DFT results

When SnO⁺ formation from gas-phase SnOI (e⁻ + SnOI → SnO⁺ + I + 2e⁻) is calculated with r²SCAN-D4//ωB97X-D3(BJ) (remark: not checked against measurements), the Eth (thermochemical, 0 K) is 10.57 eV.
When Li on Zn's site next to Si on Ga's site in InGaZnO4 [P2/m] (Ga and Zn ordered in rows, charge 0) is calculated with r2SCAN, the QTAIM charge of a single Ga atom 2.8 Å away from the defect centre is 1.94 e, the QTAIM charge of a single O atom 3.0 Å away from the defect centre is -1.31 e, the QTAIM charge of a single O atom 3.1 Å away from the defect centre is -1.29 e, the QTAIM charge of a single O atom 3.2 Å away from the defect centre is -1.51 e, the QTAIM charge of a single O atom 3.5 Å away from the defect centre is -1.32 e and the QTAIM charge of a single Ga atom 3.6 Å away from the defect centre is 1.93 e.